Formula; Space group; Case; Theory; Remark; Result
TiSi₂; #180; C40 crystal, stretched in the [0001] direction, cell otherwise free to relax; RPBE; past the first instability in r2SCAN; "true tensile stress (at 12.5% tensile strain) 28.5 GPa; true tensile stress (at 15% tensile strain) 30.6 GPa; true tensile stress (at 17.5% tensile strain) 31.7 GPa; true tensile stress (at 20% tensile strain) 31.9 GPa; true tensile stress (at 22.5% tensile strain) 31.4 GPa; true tensile stress (at 25% tensile strain) 30.0 GPa"
near-interface Ga dangling bond with three N back-bonds at SiO₂ on both polar faces of GaN; -; 0.7 Å into the GaN from interface 1, the Ga face, (0001), of GaN against SiO2, total charge 0, reaction: among the atoms of Ga-F + H2O, a step that breaks Ga-O, Ga-F and O-H and forms Ga-O, Ga-O and F-H; RPBE; "one path at one site in one model; a more direct path may be much lower; an end point may not be fully relaxed; may include a change elsewhere in the stack; not checked against measurements"; forward barrier 1.34 eV
hydroxylated bixbyite Y₂O₃(111) surface with 3.1 bridging OH groups per nm²; -; "N atom (in C6H18N3Ti; bonded to 2 C and Ti) of the adsorbed product of the step O-H* + Ti(NMe2)4 → O-Ti(NMe2)3* + HNMe2, surface concentration Γ = 0.52 nm⁻²"; r2SCAN ΔSCF on r2SCAN+rVV10 geometries; "not checked against measurements; the product may have lower forms"; "core-level N 1s binding-energy shift (relative to N bonded to 2 C and Ti in gaseous Ti(NMe2)4) -0.45 eV; initial-state part of the N 1s shift (relative to N bonded to 2 C and Ti in gaseous Ti(NMe2)4) 0.22 eV; final-state (screening) part of the N 1s shift (relative to N bonded to 2 C and Ti in gaseous Ti(NMe2)4) -0.67 eV"
4H-SiC; #186; Ga substituting for Si neighboring Ga substituting for Si, 4H polytype, charge -1, spin 1/2, on the hexagonal site of Si and the hexagonal site of Si, about Cs symmetry, nucleus: C with 2 Si at 1.82 to 1.83 Å and 2 Ga at 2.01 to 2.03 Å, with the most spin; r2SCAN on HSE06 geometries; in a test radical the isotropic part was over 25% off the all-electron value; "isotropic ¹³C hyperfine coupling a 43.4 MHz; axial ¹³C hyperfine coupling b (A∥ = a + 2b) 29.6 MHz"
Re_6 on single-layer MoTe₂; -; without surface reaction; rev-vdW-DF2; "the same calculation in r2SCAN+rVV10 missed its lab check; rests on an intact structure that is metastable against reacting with the surface"; energy of the heaped or upright form less the flat-lying form -3.02 eV
pristine p(2×2)-reconstructed Si(100) with buckled dimers; -; "O atom (in O4Ru; bonded to Ru, and to Si of the surface; O-Ru 2.01 Å, O-surface Si 1.63 Å; one of 2 alike) of reacted RuO4 (inserted into a surface Si-Si bond), surface concentration Γ = 0.85 nm⁻²"; r2SCAN ΔSCF on r2SCAN+rVV10 geometries; "not checked against measurements; other products may be lower"; "core-level O 1s binding-energy shift (relative to O bonded to Ru in gaseous RuO4) -4.91 eV; initial-state part of the O 1s shift (relative to O bonded to Ru in gaseous RuO4) -2.93 eV; final-state (screening) part of the O 1s shift (relative to O bonded to Ru in gaseous RuO4) -1.98 eV"
a single Co adatom on Al(111) with Zn in a quarter of its top layer; -; -; transition-state theory on r2SCAN+rVV10; "not checked against measurements; a lower site may have been missed; the adatom is metastable, as it's lower once it enters or rearranges the surface; functionals disagree on its spin; the added element's arrangement is assumed"; "rate per path of hopping in the easiest direction (25 °C) 3.7e+09 s⁻¹; rate per path of hopping in the easiest direction (100 °C) 1.6e+10 s⁻¹; rate per path of hopping in the easiest direction (250 °C) 7.9e+10 s⁻¹; rate per path of hopping in the easiest direction (400 °C) 1.9e+11 s⁻¹"
reaction Ti(NH3)CpCl3* → Ti(HCl)(NH2)CpCl2* on N/Ti-terminated TiN(100); -; -; harmonic transition-state theory on optB88-vdW//rev-vdW-DF2; "the same calculation in rev-vdW-DF2 missed its lab check on barriers; the path's real top is probably higher; probably too high; only an estimate, as no saddle converged"; log10 of the backward rate constant in s⁻¹ (300 °C) -0.5
wurtzite AlN with 2.08% Si on the cation sublattice and 2.08% C on the anion sublattice; -; zero stress, one Al₄₇SiCN₄₇ SQS supercell, coherent switching path through the planar layered-hexagonal structure; LDA; "the same calculation in r2SCAN+rVV10 missed its lab check; real films switch at far lower fields"; "intrinsic coercive field from the path's steepest slope (forward) 28.5 MV/cm; intrinsic coercive field from the path's steepest slope (backward) 28.5 MV/cm"
silanol-terminated SiO₂ (α-cristobalite, (101) face) with 4.9 single ≡Si–OH sites per nm²; -; "C atom (in C7H9MgO3; bonded to H and 2 C; C-C 1.37 to 1.50 Å) of the adsorbed product of the step O-Mg(EtCp)* + O3 → O-Mg(EtCpO3)* (earlier: Mg(EtCp)2 binds at O-H and loses EtCp as EtCpH), surface concentration Γ = 0.61 nm⁻²"; r2SCAN on r2SCAN+rVV10 geometries; the product may have lower forms; "Bader charge of C (ground state) -0.05 e; Bader charge of C (with the core hole, counting its charge) -1.24 e; adsorbate's gain of Bader electrons with the core hole (which overstates the charge transfer) 0.12"
a-InGaZnO₄ model prepared by cooling at 3 K/ps; -; "Zn atom (bonded to 5 O; 3.58 Å from the defect) at an O vacancy holding one H (charge -1; as H on metal; the missing O was bonded to 2 In and 2 Zn; nearest metals In at 1.7 Å, Zn at 1.9 Å, In at 2.1 Å, Zn at 2.4 Å and Ga at 3.4 Å)"; r2SCAN; "not checked against measurements; a learned potential made the glass; it may ionize in a larger cell; metals trap two of the electrons, and in HSE06 such forms are almost never as stable as charge +1; without the cell's charged background, about 0.2 eV higher per unit of positive charge; with the core hole its sign may differ"; "initial-state Zn 1s binding-energy shift (relative to its element's mean in the defect-free film) 0.00 eV; initial-state Zn 1s binding-energy shift (relative to the same atom without the defect) 0.15 eV"
wurtzite AlN; P63mc; interstitial N next to interstitial N, charge +1, spin 1/2, about C1 symmetry, nucleus: Al with 4 N at 1.87 to 1.88 Å, 2.76 Å from the atom with the most spin; DD-PBE0 on HSE06 geometries; -; "quadrupole coupling eQVzz/h of ²⁷Al 4.95 MHz; net spin on the atom (in its Voronoi cell) 0.011 electrons"